DFT results

boron monoarsenide in F-43m, shear plane (111), shear direction [11-2], remaining stresses zero
functional: DFT-r2SCAN
shortest B-As distance (among the unstrained crystal's neighbours, at the highest stress): 2.04 Å
longest B-As distance (among the unstrained crystal's neighbours, at the highest stress): 2.22 Å